First-principles data

When In2Sn5 (R-3m) is calculated with DFT-r2SCAN, the volume is 27.0 Å³ per atom. We ran DFT-r2SCAN on YRh6Si4 (P-6m2) and found that its permittivity at 633 nm (ε1) is 3.4 and its permittivity at 633 nm (ε2) is 23. We ran DFT-r2SCAN on Ta3AlN (Cmcm) and found that its reflectance (450 nm) is 51 %, its reflectance (550 nm) is 54 %, its reflectance (633 nm) is 56 % and its reflectance (650 nm) is 56 %. We ran r²SCAN+rVV10 on Mg2GeBr6 (P-31m) and found that its bulk modulus is 21 GPa.